Calculated properties

crystal	space group	functional	remark	alloy formation enthalpy from the R3m parent compounds BaSr3Zr2Ti2O12 and BaCa3Zr2Ti2O12 [meV atom⁻¹]
Ti2Zr2CaSr2BaO12	R3m, No. 160	WC	doubtful: it includes the strain energy of another functional's geometry	-0.412